- La3Y3IrGa2 [P-62m]: PBEsol bulk elastic modulus 61 GPa
- FrTh2As3 [P-6m2]: r2SCAN+rVV10 bulk elastic modulus 50 GPa
- Ni2FeTe4 [C2/m]: r2SCAN bulk elastic modulus 53 GPa
- TaW2Pt [P4/nmm]: r2SCAN bulk elastic modulus 280 GPa
- BaCuAl4Si2 [R-3m]: r2SCAN bulk elastic modulus 72 GPa
- CdPa2O6 [P-31m], treated as non-magnetic: r2SCAN bulk elastic modulus 104 GPa
- sillenite Bi12GaO20: r2SCAN bulk elastic modulus 60 GPa
- NaLi2As [Fm-3m]: r2SCAN+rVV10 bulk elastic modulus 38 GPa
- LiCu3SiSe4 [Pnma]: r2SCAN bulk elastic modulus 58 GPa
- Ga12O17 [C2/m]: r2SCAN bulk elastic modulus 161 GPa
- V2Re [P-3m1]: r2SCAN bulk elastic modulus 269 GPa
- Cu21W11Se2S42 [C2]: r2SCAN bulk elastic modulus 22 GPa
- magnesium orthotellurate [Ia-3]: r2SCAN bulk elastic modulus 144 GPa
- LiCaYMg3N4 [Pc]: r2SCAN bulk elastic modulus 117 GPa
- Ca3CdSe4 [Pm-3m]: r2SCAN+rVV10 bulk elastic modulus 57 GPa
- Cs2InGaTeS3 [Cm]: r2SCAN+rVV10 bulk elastic modulus 17 GPa